Computed values

MoSi2 [No. 139], Mo vacancy defect | RPBE (remark: the same calculation in r2SCAN missed its lab check on diffusion in compounds; a lower path may exist; uses lower magnetic states in which it wasn't relaxed; may not be converged with the cell's size) | activation enthalpy of diffusion perpendicular to c, ΔHf + ΔHm, at stoichiometry and 300 °C 7.42 eV | activation enthalpy for diffusion parallel to c, ΔHf + ΔHm, at stoichiometry and 300 °C 9.06 eV